DFT results

compound; case; theory; solute-to-nearest-Mo distance for the Ga solute [Å]; Bader charge of the Ga solute [e]; Ga solute Voronoi volume [Å³]
Ga impurity at the Sigma 3 (112) symmetric tilt boundary about [1-10] in bcc Mo; most stable site, one solute atom per 0.73 nm²; r²SCAN; 2.69; -0.26; 16.0